{"compound": "RbAuS₂O₈", "space_group": "P1̄", "system": "neutral Cuᵢ, supercell size: 36 atoms", "method": "r2SCAN50", "calculated gap between the highest occupied and lowest unoccupied levels [eV]": 5.213, "net spin magnetic moment per cell [μB]": 1, "largest local spin magnetic moment μ_spin [μB]": 0.862}
{"compound": "V₇Pd", "space_group": "I4/mmm", "method": "DFT-r2SCAN", "unit-cell parameter a [angstrom]": 4.223, "c lattice constant [angstrom]": 11.98}
{"compound": "TaIrSi", "space_group": "Pnma", "system": "(001) surface, 14.5 Å film", "method": "DFT-HSE06", "remark": "doubtful: it includes the strain energy of another functional's geometry", "surface energy [J/m^2]": 3.34}
{"compound": "Cu₃SbTe₄(100) slab", "space_group": "I4̄2m", "system": "15.1 Å thick film", "method": "DFT (LDA)", "workfunction [eV]": 5.09}